Computed values

Task: estimate the phonons alone in r2SCAN, at 300 K result for hexagonal Al3Ga2NiTh3 [P-62m, No. 189].
Answer: r2SCAN electron mean free path at 300 K 3.6 nm

Task: estimate the phonons alone in r2SCAN, at 300 K result for hexagonal InRh3 [P63/mmc, No. 194].
Answer: r2SCAN electron mean free path at 300 K 7.7 nm

Task: estimate the phonons alone in r2SCAN, at 300 K result for cubic La4P3Se [Pm-3m, No. 221].
Answer: r2SCAN electron mean free path at 300 K 12.5 nm

Q: What does phonons alone in r2SCAN, at 300 K give for cubic Cd2MgSc [Fm-3m, No. 225]?
A: The r2SCAN electron mean free path at 300 K is 14.6 nm.

Q: What does phonons alone in r2SCAN, at 300 K give for Ni3TlIn2 [P6/mmm]?
A: The r2SCAN electron mean free path at 300 K is 15.6 nm.

Q: What does phonons alone in r2SCAN, at 300 K give for Li2PbSn [I4/mmm]?
A: The r2SCAN electron mean free path at 300 K is 9.1 nm.

Task: estimate the phonons alone in r2SCAN, at 300 K result for LiPt2Be [P4/mmm].
Answer: r2SCAN electron mean free path at 300 K 30.6 nm

Q: What does phonons alone in r2SCAN, at 300 K give for tetragonal Ag2TcSc2Li [P4/mmm, No. 123]?
A: The r2SCAN electron mean free path at 300 K is 10.2 nm.

Task: estimate the phonons alone in r2SCAN, at 300 K result for stumpflite (PtSb).
Answer: r2SCAN electron mean free path at 300 K 6.7 nm

Task: estimate the phonons alone in r2SCAN, at 300 K result for fluorite-type In2Au.
Answer: r2SCAN electron mean free path at 300 K 15.3 nm

Q: What does phonons alone in r2SCAN, at 300 K give for cubic NiBaRbH6 [F-43m, No. 216]?
A: The r2SCAN electron mean free path at 300 K is 13.2 nm.

Q: What does phonons alone in r2SCAN, at 300 K give for Ni3Be2Zn [P4/mmm]?
A: The r2SCAN electron mean free path at 300 K is 24.8 nm.

Q: What does phonons alone in r2SCAN, at 300 K give for orthorhombic BeNi2Ho2B6 [Cmmm, No. 65]?
A: The r2SCAN electron mean free path at 300 K is 8.2 nm.

Task: estimate the phonons alone in r2SCAN, at 300 K result for orthorhombic Cu2MgLa2 [Cmmm, No. 65].
Answer: r2SCAN electron mean free path at 300 K 3.6 nm

Task: estimate the phonons alone in r2SCAN, at 300 K result for Rb2Zn3GaP4 [C222].
Answer: r2SCAN electron mean free path at 300 K 6.7 nm

Task: estimate the phonons alone in r2SCAN, at 300 K result for CuTe [R-3m].
Answer: r2SCAN electron mean free path at 300 K 5.9 nm